monoclinic hafnium oxide, (C_O–Zr_Hf) defect complex, charge +3, spin 1/2, on the O site with 3 Hf at a mean 2.08 Å, about C1 symmetry, nucleus: Hf with 6 O at 2.06 to 2.19 Å and 1 C at 2.31 Å, 2.31 Å from the atom with the most spin | PBEsol on HSE06 geometries (remark: the isotropic part lacks core polarization) | Hf-177 isotropic HFCC: 13.4 MHz | axial part (A∥ − A_iso)/2 of the ¹⁷⁷Hf hyperfine tensor: 10.3 MHz